Crystal	Symmetry	Functional	Result
CsMoO2(NO3)3	No. 5	r2SCAN	mean electron mass 21.00 m_e
FeInF6	No. 148	r2SCAN+U	mean spins with what they induce (Fe) 5 μB